Simulation summary

[WC] GaBr2I (P63/mmc), -1.5% biaxial strain in the (11-20) plane, other dimensions held: ΔE vs. the undeformed cell = 2.838 meV/atom, avg. in-plane stress (+ = tension) = -0.770 GPa